| Crystal | Space group | System | Method | Remark | Isotropic hyperfine parameter a for ²⁷Al [MHz] | Axial part b of the aluminum-27 hyperfine interaction (A∥ = A_iso + 2b) [MHz] |
|---|---|---|---|---|---|---|
| wurtzite AlN | P63mc | Ir on Al's site, charge -2, spin 1, about C3v symmetry, nucleus: Al with 4 N at 1.83 to 1.93 Å, 3.09 Å from the atom with the most spin, mean of 6 alike | PBEsol on HSE06 geometries | the isotropic part lacks core polarization | -1.44 | 0.63 |
| alpha-Al2O3 | - | V_{Al}-Hf_{Al} associate, charge -3, spin 1/2, about C1 symmetry, nucleus: Al with 6 O at 1.81 to 2.00 Å, 3.42 Å from the atom with the most spin | HSE06 | the isotropic part lacks core polarization | 20.3 | 0.86 |